{"compound": "Na2HoPuTe4", "space_group": "P2/m", "method": "r2SCAN+rVV10", "m*h,a [m0]": 0.28, "hole effective mass along b [m0]": 0.84, "mh* (⊥ ab plane) [m0]": 2.5}
{"compound": "GeVI4", "space_group": "C2/m, #12", "method": "r2SCAN+U+rVV10", "hole effective mass at 19 degrees from the crystallographic c direction [m0]": 1.6, "hole effective mass along b [m0]": 1.8, "mh* (19° from a*) [m0]": 1.9}
{"compound": "C6H4N2O7", "space_group": "P21, #4", "method": "r2SCAN+rVV10", "m*h,a [m0]": 3.4, "hole effective mass along b [m0]": 8.6}
{"compound": "LiCu2VSe4", "space_group": "P-42m, #111", "method": "DFT-r2SCAN", "in-plane (ab) hole effective mass [m0]": 0.48}
{"compound": "C10H9Cl4N3Pt", "space_group": "P21/m, #11", "method": "r2SCAN+rVV10", "hole effective mass along b [m0]": 0.67, "hole mass mh at 5 degrees from [101] [m0]": 2.8, "hole mass mh at 4 degrees from [10−1] [m0]": 25}
{"compound": "MgGaCrS4", "space_group": "Imma", "method": "DFT-r2SCAN", "m*h,a [m0]": 0.43, "effective hole mass along the crystallographic c axis [m0]": 7.1, "hole effective mass along b [m0]": 7.2}
{"compound": "Li7P3S11", "space_group": "P-1", "method": "DFT-r2SCAN", "hole effective mass at 22° from the a axis [m0]": 3.6, "hole mass mh at 7 degrees from [110] [m0]": 7.5, "hole effective mass at 6° from the normal to the ab plane [m0]": 20}
{"compound": "Tl3CaNi2F9", "space_group": "P-3m1, #164", "method": "r2SCAN+U", "in-plane (ab) hole effective mass [m0]": 2.8, "effective hole mass along the crystallographic c axis [m0]": 4.4}
{"compound": "MgCd(NO2)4·2H2O", "space_group": "C2/c", "method": "DFT-r2SCAN", "effective hole mass along the crystallographic c axis [m0]": 3.5}
{"compound": "SiBPN4", "space_group": "R3, #146", "method": "DFT-r2SCAN", "in-plane (ab) hole effective mass [m0]": 1.9, "effective hole mass along the crystallographic c axis [m0]": 0.75}
{"compound": "C10H16CoN2O4S4", "space_group": "P21/c, #14", "method": "r2SCAN+rVV10", "hole effective mass along b [m0]": 5.0, "hole effective mass at 9 degrees from the crystallographic c direction [m0]": 22}
{"compound": "MgNiF4", "space_group": "Cmmm, #65", "method": "r2SCAN+U", "effective hole mass along the crystallographic c axis [m0]": 5.3, "hole effective mass along b [m0]": 19, "m*h,a [m0]": 19}
{"compound": "K3CmSb2O6", "space_group": "P-3m1, #164", "method": "DFT-r2SCAN", "in-plane (ab) hole effective mass [m0]": 2.2, "effective hole mass along the crystallographic c axis [m0]": 47}
{"compound": "Tl2InPu3O12", "space_group": "C2", "method": "DFT-r2SCAN", "hole effective mass along b [m0]": 4.3, "hole effective mass at 25° from the normal to the ab plane [m0]": 5.2, "hole mass mh at 4 degrees from [10−1] [m0]": 22}
{"compound": "C7H9LiO9S", "space_group": "P-1, #2", "method": "r2SCAN+rVV10", "m*h,a [m0]": 1.2}
{"compound": "CsH2Br3", "space_group": "C2/c, #15", "method": "r2SCAN+rVV10", "hole effective mass at 8° from the normal to the ab plane [m0]": 1.8, "hole effective mass at 8° from the a axis [m0]": 3.9, "hole effective mass along b [m0]": 5.5}
{"compound": "GaPuO4(OH)2", "space_group": "P-1", "method": "DFT-r2SCAN", "hole mass mh at 20 degrees from [10−1] [m0]": 1.4, "hole mass mh at 14 degrees from [110] [m0]": 2.6, "hole effective mass at 15° from the normal to the ac plane [m0]": 4.1}
{"compound": "Rb2Ag2HgCl6", "space_group": "R-3m", "method": "r2SCAN+rVV10", "in-plane (ab) hole effective mass [m0]": 1.4, "effective hole mass along the crystallographic c axis [m0]": 7.2}
{"compound": "Tl2SnBr6", "space_group": "I4/m, #87", "method": "r2SCAN+rVV10", "in-plane (ab) hole effective mass [m0]": 1.6, "effective hole mass along the crystallographic c axis [m0]": 0.97}
{"compound": "C13H19NO7", "space_group": "P21, #4", "method": "r2SCAN+rVV10", "hole effective mass along b [m0]": 2.7, "m*h,a [m0]": 35}
{"compound": "Rb2CaCl3F", "space_group": "Immm, #71", "method": "r2SCAN+rVV10", "m*h,a [m0]": 1.5, "hole effective mass along b [m0]": 6.7, "effective hole mass along the crystallographic c axis [m0]": 12}
{"compound": "BaRhSbO6", "space_group": "P312, #149", "method": "DFT-r2SCAN", "in-plane (ab) hole effective mass [m0]": 2.3}
{"compound": "Cs5I4Cl", "space_group": "Immm, #71", "method": "r2SCAN+rVV10", "hole effective mass along b [m0]": 0.99, "m*h,a [m0]": 6.2, "effective hole mass along the crystallographic c axis [m0]": 23}
{"compound": "AgMgPO4", "space_group": "I-4, #82", "method": "DFT-r2SCAN", "in-plane (ab) hole effective mass [m0]": 11, "effective hole mass along the crystallographic c axis [m0]": 5.5}